{"formula": "a-HfO2 slab with 6.7 surface OH per nm²", "case": "reaction [C5H7O2]* + MoCl5 → Cl* + [C5H7O2]MoCl4* at a full inhibitor layer of acetylacetone (enol) (bound by Hacac + OH* → C5H7O2* + H2O; 3.3 per nm²), less one molecule per cell,, at a gas pressure of 10 Pa, in a 1.19 nm² simulation cell", "xc": "transition-state theory on r2SCAN+rVV10", "remark": "not checked against measurements; its electronic state is in doubt; one patch of a glass that a learned potential made; with estimated vibrations", "log₁₀ of the Arrhenius prefactor for the surface reaction starting from the adsorbed state, in s⁻¹, at 400 °C": 12.0, "log10 k_fwd (k_fwd in s⁻¹, adsorbed reactant) at 400 °C": 4.9}
{"formula": "gaseous BCl2(PMe3)", "case": "name: dichloro(trimethylphosphine)boron", "xc": "ωB97M-V//ωB97X-D3(BJ)", "remark": "not checked against measurements", "adiabatic ionization energy (AIE) [eV]": 5.29}
{"formula": "gas-phase dissociative attachment (e + Rh(CO)2(NO) → CO + Rh(CO)(NO)⁻)", "xc": "CCSD(T)//ωB97X-D3(BJ)", "remark": "not checked against measurements; some of this molecule's thresholds have a large triples correction", "thermodynamic threshold energy at 0 K [eV]": 0.11}
{"formula": "amorphous SiO2 surface with OH at an areal density of 4.1 nm⁻²", "case": "surface O atom (bonded to Si, and to Sn of the adsorbate; 0.2 Å below the adsorbate-free surface's top heavy atom; one of 2 alike) beside the adsorbed product of the step O-H* + O-Sn(NMe2)3* → (O)2Sn(NMe2)2* + HNMe2 (earlier: Sn(NMe2)4 binds at O-H and loses NMe2 as HNMe2), 0.69 nm⁻² coverage", "xc": "PBEsol ΔSCF on r2SCAN+rVV10 geometries", "remark": "its lab check passed, but had no case like this; one small patch, and a learned potential made the glass; the surface is metastable, as it has a lower form; the product may have lower forms", "O 1s binding energy (referenced to the vacuum level of the adsorbate-free surface, calibrated to one measured line) [eV]": 537.45, "ΔBE(O 1s) vs. the substrate peak [eV]": -0.71}